First-principles data

amorphous Si3N4 bearing 4.3 NH2 groups and 4.3 NH groups per square nanometer, N atom (bonded to 2 C and Mo, and to Si of the surface) of intact adsorbed Mo(NMe2)4, coverage 0.86 per nm² / r2SCAN on r2SCAN+rVV10 geometries (remark: one small patch, and a learned potential made the glass; the surface is metastable, as it has a lower form; partly dissociated, with a bond stretched by over 18%; a bond of the surface opens) / Bader charge of N (ground state): -1.50 e / Bader charge of N (with the core hole, counting its charge): -1.33 e / adsorbate's gain of Bader electrons with the core hole (which overstates the charge transfer): 0.16
clean AlN(10-10) surface, N atom (bonded to 2 C, and to Al of the surface) of intact adsorbed pyridine, coverage 1.08 per nm² / r2SCAN on r2SCAN+rVV10 geometries (remark: less sure, as electrons probably drifted into a level that the hole pulls down) / Bader charge of N (with the core hole, counting its charge): -1.30 e / adsorbate's gain of Bader electrons with the core hole (which overstates the charge transfer): 0.31